Calculated properties

When SnCdTeSe (P4/mmm) (at p = 3 GPa) is calculated with r²SCAN, the electronic density of states near the Fermi level (within about 0.2 eV) is 0.154 states/eV per atom and the mean carrier speed at the Fermi energy is 8.122 10⁵ m/s.
When TiTa$_{5}$Ge$_{3}$ (R3) ((0001)-plane biaxial strain: +0.8%) is calculated with r²SCAN, the electronic density of states near the Fermi level (within about 0.2 eV) is 0.427 states/eV per atom, the strain-induced change in total energy is 1.142 meV atom⁻¹ and the mean in-plane normal stress in the tension-positive convention is 1.178 GPa.